Computed values

Task: estimate the TASK result for C on O's site near the interface of amorphous SiO2 on amorphous InGaZnO4 (model 2) (1.7 Å into the amorphous SiO2 from interface 1) (remark: one site in one model; shallow levels aren't counted).
Answer: stable charge with the Fermi level at the VBM of amorphous InGaZnO4 2 e and stable charge with the Fermi level at the CBM of amorphous InGaZnO4 0.00 e